Computed values

Formula; Symmetry; Functional; Width of the hyperbolic frequency range [eV]; Mean imaginary part of the interband dielectric function from 800 to 2500 nm
Ca4YAg5; P4/mmm, no. 123; r²SCAN; 0.00; 15
Ba2Mg3Ag2; C2/m; r²SCAN; 0.00; 40
Y6Ni2Ga; Immm, no. 71; r²SCAN; 0.00; 37
Y2NiRh; Amm2, no. 38; r²SCAN; 0.00; 26
Zr3Pd2; P4/mbm, no. 127; r²SCAN; 0.00; 54
HfPtAl2; Cmcm, no. 63; r²SCAN; 0.00; 25
Tb2MgPd2; P4/mbm; r²SCAN; 0.00; 41
ordered LaNiGe0.5Si0.5; P-6m2, no. 187; r²SCAN; 0.00; 37
SrPdZn2; R3m; r²SCAN; 0.00; 29
Sr2CaMg5; I4/mmm, no. 139; r²SCAN; 0.00; 28
SrIn; Cmcm; r²SCAN; 0.94; 18
ScZr2Ru; P4mm; r²SCAN; 0.00; 49
BaMgPdZn2; Imm2, no. 44; r²SCAN; 0.00; 48
Ti6IrZn5; Cmmm, no. 65; r²SCAN; 0.00; 38
Cr2Ni9Ge; P4/mmm, no. 123; r²SCAN; 0.00; 54
Y6As3PSe2; C2/m, no. 12; r²SCAN; 0.00; 1.6
La3Ag; P4/mmm, no. 123; r²SCAN; 0.00; 46
Y2Ni3PtGa4; P-4m2, no. 115; r²SCAN; 0.00; 43
Ag6Zn3Al2; R-3m; r²SCAN; 0.00; 46
Ca3Pt4Si2; C2/m; r²SCAN; 0.00; 40
Zr3Pd3Zn2Al; Amm2; r²SCAN; 0.00; 34
Ba3Zn8Ga3; C2/m, no. 12; r²SCAN; 0.00; 37
MgAg3Zn; C2/c, no. 15; r²SCAN; 0.00; 26
CoNi5Zn4; P4/mmm; r²SCAN; 0.00; 41